{"formula": "SnF4", "sg": "I4/mmm", "case": "at 2 GPa", "xc": "optB88-vdW", "electron effective mass m* [m_e]": 0.53}